Formula & Space group & Case & Theory & Remark & Result \\
\hline
C$_{6}$H$_{3}$F$_{3}$ & C2/c, No. 15 & - & rVV10 & doubtful & hole effective mass m$_{h}$* harmonically averaged over directions 5.012 m_e \\
K$_{3}$Mg$_{2}$F$_{7}$ & I4/mmm, No. 139 & -1% biaxial strain in the (001) plane & r2SCAN & - & hole effective mass m$_{h}$* harmonically averaged over directions 3.485 m_e; E(ε) − E(0) 1.617 meV per atom; half-trace of the in-plane stress tensor (compression negative) -1.486 GPa \\